Calculated properties

According to PET-OMat-S (machine-learned potential), In2Ga3Al3N8 (space group Pm) (Pm order with 53% unlike pairs) has an E − E(Pm order, 60% unlike pairs) of -0.484 meV per atom.